Simulation summary

gaseous WF5(OEt), name: ethoxopentafluorotungsten by binary-encounter-Bethe (BEB) theory on Hartree-Fock orbitals with an ωB97M-V threshold (remark: not checked against measurements; Hartree-Fock's electronic state may differ from DFT's) => electron-impact ionization rate coefficient (Maxwellian electrons, kT = 2 eV) 4.2e-17 m³/s, electron-impact ionization rate coefficient (Maxwellian electrons, kT = 3 eV) 6e-16 m³/s, electron-impact ionization rate coefficient (Maxwellian electrons, kT = 5 eV) 6.7e-15 m³/s, electron-impact ionization rate coefficient (Maxwellian electrons, kT = 10 eV) 5.5e-14 m³/s
gaseous BMe3(AsH3), name: (arsine)trimethylboron by binary-encounter-Bethe (BEB) theory on Hartree-Fock orbitals with an ωB97M-V threshold (remark: not checked against measurements) => electron-impact ionization rate coefficient (Maxwellian electrons, kT = 2 eV) 3e-16 m³/s, electron-impact ionization rate coefficient (Maxwellian electrons, kT = 3 eV) 2.8e-15 m³/s, electron-impact ionization rate coefficient (Maxwellian electrons, kT = 5 eV) 2e-14 m³/s, electron-impact ionization rate coefficient (Maxwellian electrons, kT = 10 eV) 1.1e-13 m³/s
gaseous Al(C5Me5), name: (pentamethylcyclopentadienyl)aluminium by binary-encounter-Bethe (BEB) theory on Hartree-Fock orbitals with an ωB97M-V threshold (remark: not checked against measurements) => electron-impact ionization rate coefficient (Maxwellian electrons, kT = 2 eV) 1.9e-15 m³/s, electron-impact ionization rate coefficient (Maxwellian electrons, kT = 3 eV) 1e-14 m³/s, electron-impact ionization rate coefficient (Maxwellian electrons, kT = 5 eV) 4.9e-14 m³/s, electron-impact ionization rate coefficient (Maxwellian electrons, kT = 10 eV) 2.1e-13 m³/s
gaseous B(SH)2, name: bis(sulfanyl)boron by binary-encounter-Bethe (BEB) theory on Hartree-Fock orbitals with an ωB97M-V threshold (remark: not checked against measurements) => electron-impact ionization rate coefficient (Maxwellian electrons, kT = 2 eV) 4.8e-16 m³/s, electron-impact ionization rate coefficient (Maxwellian electrons, kT = 3 eV) 3.1e-15 m³/s, electron-impact ionization rate coefficient (Maxwellian electrons, kT = 5 eV) 1.7e-14 m³/s, electron-impact ionization rate coefficient (Maxwellian electrons, kT = 10 eV) 7.9e-14 m³/s